{"compound": "monoclinic Pt₅Se₄", "space_group": "P2₁/c", "method": "r2SCAN", "Pt-5d N(EF) per eV per Pt atom": 0.26, "Se-4p N(EF) per eV per Se atom": 0.28}
{"compound": "tetragonal RhPd₃Pt₂", "space_group": "P4/mmm", "method": "r2SCAN", "modulus of elasticity in shear [GPa]": 72.5, "modulus of elasticity in tension [GPa]": 195, "transverse contraction ratio": 0.35, "ρ [g/cc]": 15.1, "bulk modulus [GPa]": 211, "Ranganathan–Ostoja-Starzewski anisotropy index": 0.70}
{"compound": "orthorhombic La₃Zn₂In", "space_group": "Cmmm", "method": "r2SCAN", "number of electrons in occupied 5s states per In atom": 1.2, "EF-referenced center of mass of the occupied In 5s partial DOS [eV]": -5.32, "number of electrons in occupied 5p states per In atom": 2.1, "EF-referenced center of mass of the occupied In 5p partial DOS [eV]": -1.40}
{"compound": "monoclinic C₂H₁₀MoN₂O₁₀S₂", "space_group": "C2/c", "method": "HSE06", "computed electronic band gap [eV]": 4.37}
{"compound": "cubic KSrYWO₆", "space_group": "F-43m", "method": "r²SCAN shifted to the HSE06 gap", "refractive index n (λ → ∞)": 2.02, "ε_inf": 4.10, "589 nm refractive index": 2.08, "Abbe number": 24, "threshold energy for direct absorption of 1 per micrometer [eV]": 4.55, "computed blueshift of the absorption onset from the bandgap [eV]": 0.58}
{"compound": "monoclinic Fe₂Pd₆Ag", "space_group": "C2/m", "method": "r2SCAN", "cell volume per atom [Å³/atom]": 14.7}
{"compound": "triclinic AgPu₄O₁₂", "space_group": "P-1", "method": "r²SCAN+U", "mean atoms-in-molecules (AIM) basin volume for Ag [Å^3]": 15.1, "mean atoms-in-molecules (AIM) basin volume for Pu [Å^3]": 15.7, "mean atoms-in-molecules (AIM) basin volume for O [Å^3]": 15.9}
{"compound": "rhombohedral Zr₆InC", "space_group": "R-3", "method": "r2SCAN", "mean atoms-in-molecules (AIM) basin volume for Zr [Å^3]": 20.6, "mean atoms-in-molecules (AIM) basin volume for In [Å^3]": 30.1, "mean atoms-in-molecules (AIM) basin volume for C [Å^3]": 14.9}
{"compound": "MnNiCu14", "space_group": "Amm2", "method": "r2SCAN", "NN Cu–Cu separation [Å]": 2.50, "nearest-neighbour Mn–Ni distance [Å]": 2.52, "nearest-neighbour Ni–Cu distance [Å]": 2.52}
{"compound": "monoclinic YScRh", "space_group": "P2₁/m", "method": "r2SCAN", "reflectance trough wavelength [nm]": 570, "reflectance at the dip [%]": 41}
{"compound": "rhombohedral Mn₃SnCl₈", "space_group": "R-3m", "method": "r²SCAN+U+rVV10", "energy above the ground-state hull [meV atom⁻¹]": 47, "ρ [g/cc]": 3.19, "formation energy E_f calculated with spin–orbit coupling (SOC) [eV atom⁻¹]": -1.461}
{"compound": "tetragonal AuInSe₂", "space_group": "P4₂/m", "method": "r²SCAN+rVV10", "energy above the ground-state hull [meV atom⁻¹]": 64, "crystal binding energy relative to isolated atoms [eV atom⁻¹]": 3.34, "ρ [g/cc]": 6.46, "formation energy E_f calculated with spin–orbit coupling (SOC) [eV atom⁻¹]": -0.365}